Within r2SCAN, of the electrons alone, at long wavelengths, CaB2O4 in C2/c is found to have a refractive index (RI) of 1.653 and a birefringence magnitude of 0.137.
CdMg5Te2O12 in P1 was studied in PBE0, where its heat of formation equals -2.0 eV per atom.